Simulation summary

Compound & Case & Theory & Remark & Result \\
\hline
dissociation of adsorbed SiCl$_2$N(CH$_3$)$_2$ into adsorbed SiClN(CH$_3$)$_2$ and Cl on the Ni/Si-terminated NiSi(111) surface & - & optB88-vdW//rev-vdW-DF2 & the same calculation in rev-vdW-DF2 missed its lab check & forward activation barrier from the adsorbed reactant 0.88 eV \\
CO$_2$(ads) → CO(ads) + O(ads) on Mo(110) at a C precoverage of 5.3 nm⁻² & 1.12 nm² surface supercell & rev-vdW-DF2 & this method missed its lab check on clean surfaces' barriers; the surface itself rearranges; the layer has a lower arrangement that the search missed & forward activation barrier from the adsorbed reactant 0.54 eV \\
reaction Ru(cymene)* → Ru* + cymene* on Ru(10-15) & cymene: p-cymene & rev-vdW-DF2 & this method missed its lab check; DFT didn't follow the whole path; an earlier saddle may be higher & forward activation barrier from the adsorbed reactant 1.27 eV \\
bond cleavage in adsorbed CH$_2$NH yielding CH$_2$N* + H* on the Mo/Si termination of tetragonal MoSi$_2$(110) & - & optB88-vdW//rev-vdW-DF2 & the same calculation in rev-vdW-DF2 missed its lab check & forward activation barrier from the adsorbed reactant 1.47 eV; transition-state level on the energy profile, with the gas-phase reactant as zero -0.61 eV \\
surface reaction Al(CH$_3$)$_2$F* → Al(CH$_3$)$_2$* + F* on the Al-terminated γ-TiAl(110) surface & - & optB88-vdW//rev-vdW-DF2 & the same calculation in rev-vdW-DF2 missed its lab check; the top lies below the separated reactants or products & forward activation barrier from the adsorbed reactant 0.54 eV; transition-state level on the energy profile, with the gas-phase reactant as zero -0.85 eV \\
the reaction HCHO* → CH2* + O* on Cu(111) & - & rev-vdW-DF2 & this method missed its lab check & forward activation barrier from the adsorbed reactant 1.27 eV; transition-state level on the energy profile, with the gas-phase reactant as zero 0.97 eV \\
the reaction cyclo[C(CHC)CHCHCHCH]* → CHCHCHC(CH)CHC* on Rh(111) precovered with 3.0 I per nm² & 1.01 nm² cell & RPBE//rev-vdW-DF2 & - & forward activation barrier from the adsorbed reactant 1.38 eV; reverse activation barrier from the adsorbed product 0.43 eV; change in transition-state energy from the clean surface, with both energies relative to the gas 0.81 eV \\
surface reaction Mo(NH$_2$)I$_3$(ads) → Mo(NH$_2$)I$_2$(ads) + I(ads) on the Mo/N-terminated (001) plane of β-Mo$_2$N & - & rev-vdW-DF2 & this method missed its lab check; the program warned about an electronic state; close to its periodic image, so may depend on the cell's size; further bonds break past the saddle & forward activation barrier from the adsorbed reactant 0.24 eV \\
CH3CCN(CH3)CH3(a) → N(CH3)2(a) + CH3CC(a), NiAl(110), Al/Ni termination & - & r2SCAN+rVV10//rev-vdW-DF2 & the same calculation in rev-vdW-DF2 missed its lab check & forward activation barrier from the adsorbed reactant 0.62 eV; transition-state level on the energy profile, with the gas-phase reactant as zero -1.93 eV \\
decomposition of adsorbed C5H5 to adsorbed cyclo[CCHCHCHCH] and adsorbed H over Co/Si-terminated CoSi(100) & - & r2SCAN+rVV10//rev-vdW-DF2 & the same calculation in rev-vdW-DF2 missed its lab check; the barrier may be too low, as DFT didn't follow the whole path; the slab's lower magnetic state isn't used & forward activation barrier from the adsorbed reactant 1.03 eV \\
AlClI$_3$* → AlClI$_2$* + I* on the Al-terminated Al$_3$Ta(110) surface & - & optB88-vdW//rev-vdW-DF2 & the same calculation in rev-vdW-DF2 missed its lab check; a bond is so stretched that an adsorbate may be little more than its pieces & forward activation barrier from the adsorbed reactant 0.02 eV \\
surface reaction SiClI$_2$_ads → SiClI_ads + I_ads on C54-type TiSi$_2$(131) terminated by both Si and Ti atoms (axis convention a < b < c) & - & r2SCAN+rVV10//rev-vdW-DF2 & the same calculation in rev-vdW-DF2 missed its lab check & forward activation barrier from the adsorbed reactant 0.05 eV \\